At the r²SCAN+rVV10 level, the reaction O-H* + AlMe3 → O-AlMe2* + CH4 (first ligand exchange) on α-quartz SiO2(10-10) hydroxylated with 7.6 vicinal silanols per square nanometre (surface cell area 1.31 nm²) shows a d_Al-O (new bond, final state) of 1.80 Å.